Computed values

crystal	case	method	result	experiment
α-tungsten	(110) surface plane, 8.9 Å thick	DFT (PBE)	work function φ 4.9 eV	work function = 5.25 eV ((110) face, clean surface)
vacancy-ordered double perovskite cesium hexachlorostannate	(110) surface plane, 11.0 Å thick	DFT (r2SCAN)	mean nearest-neighbour distance 2.709 angstrom; film thickness (nucleus to nucleus) 10.80 angstrom; shortest interatomic distance 2.424 angstrom	-